* (2×2)-O_hcp/Ru(0001) at θ_O = 0.25, F atom (bonded to Ti; one of 2 alike) of intact adsorbed TiF4, coverage = 0.99/nm2: r2SCAN ΔSCF on r2SCAN+rVV10 geometries (remark: its lab check passed, but had no case like this; a bond of the surface opens) F 1s core-level binding energy relative to E_F (calibrated against one experimental peak) 683.55 eV